crystal	space group	case	functional	work function φ [eV]
FePd5	-	(010) film, about 11 Å thick	BEEF-vdW	5.11
Sr2TcO4	-	(001) film, about 13 Å thick, with Pb for the outermost Sr	LDA	2.84
Cd₅ZnO₆	C2/m	(0 1 0)-oriented surface, 9.8 Å film	PBEsol	4.76
polonium (Po)	R3̄m	(101̄0)-oriented surface, 5.5 Å film	TASK	3.70
BaPtAuBiSb	P2₁/m	(1 0 0)-oriented surface, 9.8 Å film	PBEsol	3.72
ScV₂B₆	P6/mmm	(101̄0)-oriented surface, 18.1 Å film	LDA	5.80
Ba₅AgZn₄	P4/mmm	(1 1 0)-oriented surface, 5.7 Å film	LDA	1.06
Au₅CuSn₆	P3̄1m	(112̄0)-oriented surface, 11.2 Å film	PBEsol	4.37
V₄N₂PAs	P6̄m2	(112̄0)-oriented surface, 6.0 Å film	HSE06	4.63
ZrRhZnIn	F4̄3m	(1 1 0)-oriented surface, 9.1 Å film	r²SCAN+SOC	4.18
ZrCuGa	Pnma	(100) surface, 6.5 Å film	HISS	4.62
Fe₄Pt₂Pd₂Ni	C2/m	(1 0 0)-oriented surface, 5.4 Å film	PBEsol	4.59
Pd3AuSn	C2/c	(001) surface, 9.2 Å film	PBEsol	5.00
Si₂CGe	C2/m	(0 1 0)-oriented surface, 3.5 Å film	r2SCAN	4.81
Ti₂PS₂	R3̄m	atomically thin sheet, 2 layers	rVV10	5.74
Ta₅Mo	C2/m	(1 0 0)-oriented surface, 9.8 Å film	HSE12	3.73